DFT results

Formula; Space group; Functional; E_mix (ref. In₅AlNP₅ and Ga₅AlNP₅, both Cm) [meV atom⁻¹]
monoclinic InGa₄AlNP₅; Cm, monoclinic; r2SCAN0; -43.93